Computed values

Compound, Space group, System, Theory, Remark, Result
Si(110) with one H atom bonded to every first-layer Si atom, -, "reaction Si-H* + HfCl4 → Si-HfCl3* + HCl (ligand exchange on a hydrogen-ended surface), 1.25 nm² surface cell", HSE06-D3(BJ)//r²SCAN+rVV10, not checked against measurements, "pre-reaction adsorption energy, negative when bound -0.53 eV; reaction energy with both reactants and products at infinite separation 1.30 eV; reaction energy ΔE, separated reactants → adsorbed products (before desorption) 1.08 eV; product desorption energy 0.22 eV"
otherwise clean GaN(10-10), -, "band of the N-H stretch of NH bonded to three Ga (one mode per cell) at the reacting site before the step H* + H* → H2(g) (at two bonded surface atoms (Ga-H and N-H)), 1.3 nm² cell", r²SCAN+rVV10, -, mean bond length ⟨r⟩ of the stretching bonds 1.021 Å; longitudinal Cartesian force constant between the bonded atoms 39.6 eV/Å²
aqueous cleavage of the Si-O bond of Si(OH)2-O in the ring Si(OH)2O(SiH2O) (a cluster model of strained SiO2) by HF with H3O⁺, -, "explicit solvation by 3 extra waters, 1 molar etchant in preassociated form, associative channel", LC-ωPBE-D3(BJ)/SMD//B3LYP-D4, "this method missed its lab check; in ωB97M-V/SMD it lies below a neighboring minimum, so is no barrier from that side", G(TS2) − G(separated reactants) for Si–O bond breaking with H transfer at 25 °C -17.3 kJ/mol
"AlN(10-10), with one NH2 on each top Al and one H on each top N", -, "surface N atom (bonded to H and Al, and to Hf of the adsorbate; accepting an H bond from N, donating an H bond to N; level with the adsorbate-free surface's top heavy atom) beside the adsorbed product of the step N-H* + HfCl4 → N-HfCl3* + HCl, coverage 1.08 per nm²", r²SCAN ΔSCF on r²SCAN+rVV10 geometries, "its lab check passed, but had no case like this; the product may have lower forms", N 1s XPS peak position on a binding-energy scale zeroed at the adsorbate-free surface's vacuum level and calibrated with one measured line 400.71 eV; N 1s relative binding energy (substrate line set to zero) -0.16 eV; initial-state part of BE(N 1s) − BE(substrate N 1s) -0.36 eV; final-state contribution to the N 1s core-level shift relative to the substrate peak 0.20 eV
α-quartz SiO2, P3221, "vacancy of O next to interstitial H, charge 0, spin 1/2, about C1 symmetry, nucleus: O with 2 Si at 1.61 to 1.62 Å, 1.62 Å from the atom with the most spin", r²SCAN on HSE06 geometries, this charge is never the stable one; in a test radical the isotropic part was over 25% off the all-electron value, a_iso(¹⁷O) -68.3 MHz; ¹⁷O axial hyperfine parameter b with A∥ = a + 2b -13.2 MHz
reaction Hacac* → acac* + H* on Al/Rh-terminated RhAl(110), -, "Hacac: acetylacetone (enol), acac: acetylacetonate", RPBE//rev-vdW-DF2, -, apparent activation energy relative to the gas-phase reactant 0.97 eV
reaction Ir(acac)3* + H* → Ir(acac)2* + Hacac* on Al/Ir-terminated IrAl(110), -, "Hacac: acetylacetone (enol), acac: acetylacetonate", r²SCAN+rVV10//rev-vdW-DF2, this method puts whole depositions too far uphill, ΔE_rxn (species adsorbed separately) -2.05 eV
OH-terminated amorphous HfO2 (6.7 OH nm⁻²), -, "reaction [CH3S]* + Hf(NMe2)4 → NMe2* + [CH3S]Hf(NMe2)3 (Hf(NMe2)4 = tetrakis(dimethylamido)hafnium) at a full inhibitor layer of methanethiol (bound by MeSH + OH* → CH3S* + H2O; 3.3 per nm²), less one molecule per cell,, 1.19 nm² supercell", ωB97M-V//r²SCAN+rVV10, not checked against measurements; one patch of a glass that a learned potential made, "reaction energy to the fully separated products, referenced to the separated reactants 0.21 eV"
amorphous indium gallium zinc oxide with an atomic ratio of In:Ga:Zn = 1:3:6, -, "O atom (neighbours Zn at 1.87 Å (which has 4 O), In at 2.05 Å (5 O), In at 2.07 Å (6 O); 2.4 Å from the defect) at interstitial H (charge -1; as H on metal; nearest metals Ga at 1.6 Å, Zn at 2.1 Å, In at 2.7 Å, Zn at 3.2 Å and Ga at 3.3 Å)", LAK ΔSCF on r²SCAN geometries, "not checked against measurements; a learned potential made the glass; usually not the lowest form at this charge; includes a lasting rearrangement of the glass; without the cell's charged background, about 0.2 eV higher per unit of positive charge", O 1s binding energy relative to the average for oxygen in the defect-free film -0.84 eV
a-Si3N4 with 4.3 NH2/nm² and 4.3 NH/nm², -, "reaction C2H3O2* + H* → AcOH at a full inhibitor layer of acetic acid (bound by AcOH + NH2* → C2H3O2* + NH3; 4.3 per nm²), 1.16 nm² supercell", transition-state theory on rev-vdW-DF2//r²SCAN+rVV10, r2SCAN+rVV10 missed its lab check on layers' densities and losses; a higher saddle may lie on the way; its edge-sharing tetrahedra may be unusually reactive; one patch of a glass that a learned potential made; the loss may only thin the layer; the saddle may be that of another motion; the slab has a lower form, "log10 of the net rate per site in s⁻¹ at 150 °C, ignoring competing reactions -26.7; log10 of the net rate per site in s⁻¹ at 250 °C, ignoring competing reactions -18.1; log10 of the net rate per site in s⁻¹ at 350 °C, ignoring competing reactions -12.3; log10 of the net rate per site in s⁻¹ at 450 °C, ignoring competing reactions -8.2"
amorphous InGaZnO4 (cooled at 270 K/ps), -, "Ga atom (bonded to 4 O; 3.42 Å from the defect) at an O vacancy holding one H (charge +1; as H on metal; the missing O was bonded to 1 In and 3 Zn; nearest metals Zn at 1.9 Å, Zn at 1.9 Å, Zn at 2.3 Å, In at 2.4 Å and Ga at 3.6 Å)", r²SCAN, "not checked against measurements; a learned potential made the glass; without the cell's charged background, about 0.2 eV higher per unit of positive charge; with the core hole its sign may differ", initial-state chemical shift of the Ga 1s binding energy from its mean in the defect-free film 0.18 eV; initial-state ΔBE(Ga 1s) vs. the same atom without the defect 0.06 eV
adsorbed CF2 on bare Ru(0001), -, molecularly adsorbed at 0.99 per nm², rev-vdW-DF2, the same calculation in r2SCAN+rVV10 missed its lab check, binding energy to the surface (negative if bound) -2.66 eV
hexagonal B1 Lu1 Pt2, "P6_222, #180", structure optimized with r2SCAN, r²SCAN+SOC + Boltzmann transport with a constant mean free path, the same calculation in r2SCAN missed its lab check; the mean Hall coefficient's sign depends on the scattering that is assumed, "ordinary low-field Hall coefficient RH for B ∥ a at 295 K (negative for electrons) 19.2 ×10⁻¹⁰ m³/C; ordinary Hall coefficient R0 in the low-field limit (T = 295 K, H ∥ c, negative for electrons) 37.9 ×10⁻¹⁰ m³/C; low-field ordinary Hall constant at 295 K, averaged over field directions (positive if hole-like) 25.5 ×10⁻¹⁰ m³/C"
Zr_Al substitutional defect at the Σ9 (221)[1-10] symmetric tilt GB in NiAl (CsCl type), -, "solute on the Al site 2.7 Å away from the interface plane, boundary area of 0.74 nm² per solute atom", r²SCAN, not checked against measurements, segregation energy from substitutional solution in the NiAl bulk (negative when the solute is bound) -1.17 eV
reaction IrCp(CO)2(g) + 5 NH3(g) → Ir(s) + 5 HCN(g) + 2 CO(g) + 15/2 H2(g), -, -, CCSD(T) with measured sublimation enthalpies, -, enthalpy change of the reaction at 298 K 8.74 eV
amorphous Ga2O3 (a-Ga2O3), -, "Ga atom (neighbours O at 1.90, 1.92, 1.95 and 1.98 Å; H at 1.57 Å; nearest metal Ga at 2.83 Å; 1.57 Å from the defect) at interstitial H (charge -1; as H on metal; nearest metals Ga at 1.6 Å, Ga at 2.3 Å, Ga at 2.6 Å, Ga at 2.7 Å and Ga at 3.1 Å)", LAK ΔSCF on r²SCAN geometries, "not checked against measurements; a learned potential made the glass; usually not the lowest form at this charge; includes a lasting rearrangement of the glass; without the cell's charged background, about 0.2 eV higher per unit of positive charge", Ga 2p binding energy relative to the average for gallium in the defect-free film -0.46 eV